{"formula": "dissociation of adsorbed NH3 into adsorbed NH2 and H on O-precovered Ru(10-15) (8.9 O atoms per nm²)", "case": "slab cell with a surface area of 1.35 nm²", "xc": "optB88-vdW//rev-vdW-DF2", "remark": "not checked against measurements; the layer rearranges into a higher form than its reference, and a lower one may exist; the search may have missed a lower arrangement of the layer", "reaction energy (each species adsorbed separately) [eV]": 0.66}
{"formula": "bare Mo(110) surface", "case": "reaction EtOH → OEt* + H* (by O-H scission; EtOH = ethanol), in-plane cell area 1.12 nm²", "xc": "rev-vdW-DF2//r2SCAN+rVV10", "remark": "not checked against measurements", "reaction energy (from the separated reactants to the adsorbed products) [eV]": -2.48}